Calculated properties

compound & symmetry & method & calculated band gap [eV] \\
\hline
ScZnGa2 & R-3m & DFT-PBEsol & 0.0 \\